First-principles data

When monoclinic TaMo3S6Te2 (Cm) is calculated with r²SCAN+D3(BJ), the density of states within about 0.4 eV of the Fermi energy is 0.272 states/eV per atom.
When a Li_Zn center in tetragonal Pt9CuZn2 (P4/mmm) (1 in 8) is calculated with DFT-PBEsol, the density of states within about 0.4 eV of the Fermi energy is 0.749 states/eV per atom.
When a neutral Al-on-Ga antisite in ScZnGaAl (Pmmm) (32-atom cell, from the pure elements) is calculated with SG4, the defect formation energy is 0.22 eV.
When a Hf_Sc center (3-fold site) in orthorhombic Sc3P (Pnma) (1 in 24) is calculated with DFT-PBEsol, the density of states within about 0.4 eV of the Fermi energy is 1.071 states/eV per atom.
When Ta substituting for Ti in L12 TiAl3 (Pm-3m) (1 in 8) is calculated with optPBE-vdW (remark: doubtful), the ΔE_sub is 0.88 eV.
We ran DFT-PBEsol on rhombohedral Pd2NiAu (R-3m) and found that its volume per atom is 14.3 Å3/atom.
When a neutral Va_Mn center (site 1 of 2) in triclinic YMnGeO5 (P-1) (32-atom cell) is calculated with DFT-PBEsol, the calculated largest energy gap near the Fermi level is 0.405 eV and the calculated occupied-unoccupied gap is 0.405 eV.
We ran r²SCAN+D3(BJ) on monoclinic HfZrSe2Te2 (Pm) and found that its heat of formation is -1.29 eV atom⁻¹.
When monoclinic Pt2AuAg8 (C2/m) is calculated with DFT-PBEsol, the volume per atom is 16.3 Å3/atom.
When orthorhombic Y4PtAu3 (Pmm2) is calculated with DFT (r2SCAN), the density of states within about 0.4 eV of the Fermi energy is 0.647 states/eV per atom.
When the orthorhombic MnPt3Cu (110) surface (Cmcm) (7.6 Å film) is calculated with hybrid DFT (HSE06) (remark: not the ground state), the calculated band gap is 0.00 eV.
We ran hybrid DFT (HSE06) on the monoclinic NaHgSe (010) surface (C2/m) (5.4 Å film) and found that its valence band maximum below the vacuum level is 5.33 eV.
We ran DFT (r2SCAN) on a neutral Va_Pt center in trigonal CoPtNiSi6 (P3m1) (36-atom cell) and found that its mean outward relaxation of the nearest neighbours around the defect is -0.217 angstrom and its maximum displacement of a host atom from its unrelaxed position is 0.297 angstrom.
When a neutral Al vacancy (site 1 of 2) in AlB2N3 (Pm) (48-atom cell, from the pure elements) is calculated with hybrid DFT (HSE06) (remark: doubtful), the defect formation energy is 7.32 eV.
When Sb substituting for As (site 2 of 2) in Ca8As5S (I-4) (1 in 10) is calculated with DFT (LDA), the density of states within about 0.4 eV of the Fermi energy is 0.458 states/eV per atom.
When orthorhombic Nb2MnFe2Al (Cmcm) is calculated with DFT-PBEsol, the bulk modulus is 212 GPa.